Calculated properties

* OsSbSe [P21/c], +2.4% biaxial strain in the (001) plane, other dimensions held: HSE calculated direct gap Eg,dir 1.915 eV
* half-Heusler YPdSb: revTPSS calculated direct gap Eg,dir 1.075 eV
* Ga2InP3 [P3m1], -2.25% biaxial strain in the (0001) plane: GW (G0W0 from PBE) calculated direct gap Eg,dir 1.760 eV
* AlB3N4 [Pm], +2% uniaxial strain along [100]: GFN1-xTB (tight binding) calculated direct gap Eg,dir 0.949 eV